With GGA-PBEsol, we obtain for the (1 0 0) face of ordered Ga0.8Al0.2As (I-4) (film thickness 13.5 Å) a mean NN distance of 2.482 Å, a film thickness (nucleus to nucleus) of 13.13 Å and a min. internuclear distance of 2.429 Å.

With TASK, we obtain for ThNpO2Se2 (Imma) (remark: doubtful) an average DOS within approximately ±0.4 eV of the Fermi level of 0.289 states/eV per atom and an electron spin polarization in an energy window around EF of 96.70 %.

Calculations on Zr2N2O (C2/m) with GGA-PBEsol yield a mean atomic volume of 12.0 Å3/atom.

Calculations on a neutral Ge-on-Si antisite (site 1 of 4) in SnGeSi4N8 (Pm) (28-atom cell, chemical potentials of the pure elements) with MACE-MPA-0 (machine-learned potential) yield a defect formation enthalpy ΔHf of 2.16 eV.

With r²SCAN, we obtain for Al incorporated on the Ga sublattice (12-fold site) in UPtGa5 (P4/mmm) (x_Al = 20%) (remark: not the ground state; doubtful: the cell isn't fully relaxed) an average DOS within approximately ±0.4 eV of the Fermi level of 0.668 states/eV per atom, an electron spin polarization in an energy window around EF of 40.79 %, a total spin moment per cell of 2.093 μB and a highest spin magnetic moment among all atomic sites of 2.011 μB.

Calculations on Ag2ZnIn2S5 (Cm) with PET-OMAD-S (machine-learned potential) yield a lowest q = 0 optical phonon frequency ν_opt (minus sign if imaginary) of 32.44 1/cm.

With r2SCAN+D3(BJ), we obtain for the (100) surface of Mg2C3 (C2/m) (9.3 Å film) an E_vac − E_VBM of 4.19 eV.

With MACE-MPA-0 (machine-learned potential), we obtain for Sc4P3Se (Pm-3m) a modulus of rigidity (Hill average) of 71.04 GPa, an E_VRH of 171.1 GPa, a single-crystal elastic constant C11 of 231.8 GPa, a single-crystal elastic constant C12 of 28.84 GPa, a single-crystal elastic constant C44 of 55.76 GPa and a max. Γ phonon freq. (computed cell) of 304.8 1/cm.

Calculations on P substituting for N (site 3 of 3) in WMo4N5 (P-6m2) (1 in 20) with GGA-PBEsol yield an average DOS within approximately ±0.4 eV of the Fermi level of 0.533 states/eV per atom.

With GGA-PBEsol, we obtain for a neutral vacancy on the N sublattice in BaCuN (P42/mmc) (24-atom cell, chemical potentials of the pure elements) a defect formation enthalpy ΔHf of 1.80 eV.

Calculations on Mn incorporated on the Si sublattice in Cu2HgSiS4 (Pmn21) (site fraction 1/4) with r2SCAN+rVV10 yield a total spin moment per cell of 3 μB and a highest spin magnetic moment among all atomic sites of 3.654 μB.

Calculations on Ta incorporated on the Nb sublattice (4-fold site) in SrNb5O8 (P4/m) (site fraction 1/10) with PBEsol+DMFT yield a max. long-lived d moment (PM state) of 0.061 μB and a maximum short-time (τ = 0) d-shell moment of 1.540 μB.